DFT results

Crystal, Symmetry, Functional, Remark, Result
Ca₅Zn₂Sn₅, Immm, r2SCAN, -, interband ε2 (0.5 eV) 33; interband ε2 (0.75 eV) 19; interband ε2 (1 eV) 13; interband ε2 (1.25 eV) 15; interband ε2 (1.5 eV) 18; interband ε2 (2 eV) 21
Cs₄H₂IBr, P2/m, r2SCAN+rVV10, -, "electrons per atom (filled shells, Cs 5p) 6.0; band centre from the valence band top (filled shells, Cs 5p) -8.08 eV; electrons per atom (filled shells, H 1s) 1.6; band centre from the valence band top (filled shells, H 1s) -0.16 eV; electrons per atom (filled shells, I 5p) 5.7; band centre from the valence band top (filled shells, I 5p) -1.61 eV"
Zn7Mo6O24, P-1, r2SCAN+U shifted to the HSE06 gap, -, calculated onset above band gap 0.06 eV; onset of direct absorption at 10 per μm 4.44 eV; direct absorption at 589 nm 1.6 per μm; efficiency of an ideal solar cell 0.5 μm thick by direct absorption 17.0 %
Ca₂Ru₂Zn₁₅, R3̄m, r2SCAN, -, mean Bader basin volume (Ca) 13.9 Å³; mean Bader basin volume (Ru) 18.5 Å³; mean Bader basin volume (Zn) 15.4 Å³
PtCuIn, P4/nmm, r2SCAN, "metallic, and in good metals electrons carry most of the heat", bulk over shear modulus 5.89; longitudinal sound speed 3.71 km/s; transverse sound speed 1.38 km/s; mean sound speed 1.57 km/s; Debye temperature 182 K; minimum lattice thermal conductivity 0.55 W/(m K)
RaAlH₅, Pna2₁, r2SCAN, -, volume 12.5 Å³/atom
Ti₂MnIr, Fm3̄m, r2SCAN, -, formation energy -0.68 eV/atom
CsBiP₂S₆, P2₁, r2SCAN+rVV10 shifted to the HSE06 gap, -, onset of direct absorption at 1 per μm 3.32 eV; calculated onset above band gap 0.07 eV; onset of direct absorption at 10 per μm 3.47 eV; direct absorption at 589 nm 0.00 per μm; efficiency of an ideal solar cell 0.5 μm thick by direct absorption 2.2 %
GaSiAsTe, P3m1, r2SCAN+SOC, -, r2SCAN gap with the coupling 0.45 eV
SrPt₃Ag₂, P6/mmm, r2SCAN, "metallic, and in good metals electrons carry most of the heat", electronic thermal conductivity by Wiedemann Franz at 300 K (PBEsol) 48 W/(m K); bulk over shear modulus 2.34; longitudinal sound speed 4.05 km/s; transverse sound speed 2.11 km/s; mean sound speed 2.36 km/s; Debye temperature 261 K; minimum lattice thermal conductivity 0.63 W/(m K)
V₆Mn₅Ru, Immm, r2SCAN, -, mean Bader basin volume (V) 11.3 Å³; mean Bader basin volume (Mn) 14.6 Å³; mean Bader basin volume (Ru) 19.8 Å³
cubic Laves phase LaOs₂, -, r2SCAN, -, unscreened plasma energy of free electrons 4.20 eV; lowest plasmon 13.32 eV; plasmonic quality −ε1/ε2 at 633 nm 0.63; sunlight absorbed by an opaque piece 32 %; daylight through a 10 nm film 17 %; mean interband ε2 from 800 to 2500 nm 61